Computed values

A C atom (in a molecule with no bond to the surface; bonded to H and 2 C; one of 2 alike) of intact adsorbed Pd(acac)2 on α-cristobalite SiO2(101) with 4.9 Q³ silanols/nm² (coverage 0.61 per nm²) was studied in r2SCAN ΔSCF on r2SCAN+rVV10 geometries (remark: not checked against measurements), where its core-level C 1s binding-energy shift (relative to C bonded to H and 2 C in gaseous Pd(acac)2) equals 0.49 eV, its initial-state part of the C 1s shift (relative to C bonded to H and 2 C in gaseous Pd(acac)2) equals 1.00 eV and its final-state (screening) part of the C 1s shift (relative to C bonded to H and 2 C in gaseous Pd(acac)2) equals -0.51 eV. P on Si's site next to Ti on Si's site in 4H-SiC [P63mc] (4H polytype, charge +1, on the Si site with 4 C at 1.88 to 1.89 Å, atom: C with 1 P at 1.78 Å, 2 Si at 1.90 Å and 1 Ti at 2.05 Å, 1.8 Å from the defect) was studied in HSE06 ΔSCF on r2SCAN geometries (remark: such values missed their lab check), where its core-level C 1s binding-energy shift (relative to the same site in the perfect crystal) equals 0.60 eV and its core-level C 1s binding-energy shift (relative to the mean over C's sites in the perfect crystal) equals 0.58 eV. A C atom (bonded to H, 2 C and Hf; one of 5 alike) of intact adsorbed HfCp(NMe2)3 on F-terminated amorphous HfO2 (6.7 F nm⁻²) (coverage 0.84 per nm²) was studied in r2SCAN ΔSCF on r2SCAN+rVV10 geometries (remark: not checked against measurements; one small patch, and a learned potential made the glass; the surface is metastable, as it has a lower form), where its core-level C 1s binding-energy shift (relative to C bonded to H, 2 C and Hf in gaseous HfCp(NMe2)3) equals 0.80 eV, its initial-state part of the C 1s shift (relative to C bonded to H, 2 C and Hf in gaseous HfCp(NMe2)3) equals 1.61 eV and its final-state (screening) part of the C 1s shift (relative to C bonded to H, 2 C and Hf in gaseous HfCp(NMe2)3) equals -0.81 eV. Within r2SCAN ΔSCF on r2SCAN+rVV10 geometries, a C atom (in C14H17Ru; bonded to C and Ru, and to 3 Ir of the surface) of reacted Ru(EtCp)2 (split into C14H17Ru (on Ir) and H (on Ir)) on clean Ir(111) (coverage 0.98 per nm²) (remark: not checked against measurements; other products may be lower) is found to have a core-level C 1s binding-energy shift (relative to C bonded to H, 2 C and Ru in gaseous Ru(EtCp)2, the higher in binding energy of 2 such, after adding the adsorbate-free surface's work function) of -0.14 eV, an initial-state part of the C 1s shift (relative to C bonded to H, 2 C and Ru in gaseous Ru(EtCp)2, the higher in binding energy of 2 such, after adding the adsorbate-free surface's work function) of 2.99 eV and a final-state (screening) part of the C 1s shift (relative to C bonded to H, 2 C and Ru in gaseous Ru(EtCp)2, the higher in binding energy of 2 such, after adding the adsorbate-free surface's work function) of -3.13 eV.